{"formula": "HgCd3Te4", "sg": "P-43m", "xc": "r²SCAN+rVV10", "modulus of rigidity [GPa]": 13, "elastic modulus [GPa]": 37}
{"formula": "Mn8Ir", "sg": "I4/mmm", "xc": "DFT-r2SCAN", "modulus of rigidity [GPa]": 59, "elastic modulus [GPa]": 146}
{"formula": "Ba2La2O5", "sg": "Pbam", "xc": "DFT-r2SCAN", "modulus of rigidity [GPa]": 25, "elastic modulus [GPa]": 66}
{"formula": "CrB-type yttrium monosilicide", "xc": "r²SCAN+rVV10", "modulus of rigidity [GPa]": 71, "elastic modulus [GPa]": 171}
{"formula": "Ga4As3P", "sg": "P-43m", "xc": "DFT-r2SCAN", "modulus of rigidity [GPa]": 50, "elastic modulus [GPa]": 123}
{"formula": "TaRu3", "sg": "Pm-3m", "xc": "DFT-r2SCAN", "modulus of rigidity [GPa]": 140, "elastic modulus [GPa]": 364}
{"formula": "Ba3Al5", "sg": "P63/mmc", "xc": "DFT-r2SCAN", "modulus of rigidity [GPa]": 23, "elastic modulus [GPa]": 57}
{"formula": "Li2SrSnO4", "sg": "I-42m", "xc": "r²SCAN+rVV10", "modulus of rigidity [GPa]": 40, "elastic modulus [GPa]": 104}
{"formula": "GaMoO3", "sg": "C2/c", "xc": "r²SCAN+U", "modulus of rigidity [GPa]": 42, "elastic modulus [GPa]": 116}
{"formula": "Fe5Ni4", "sg": "I4/mmm", "xc": "DFT-r2SCAN", "modulus of rigidity [GPa]": 66, "elastic modulus [GPa]": 177}
{"formula": "Ca2HgTl", "sg": "Amm2", "xc": "DFT-r2SCAN", "modulus of rigidity [GPa]": 18, "elastic modulus [GPa]": 46}
{"formula": "ZrNb3In2C2", "sg": "P3m1", "xc": "DFT-r2SCAN", "modulus of rigidity [GPa]": 100, "elastic modulus [GPa]": 248}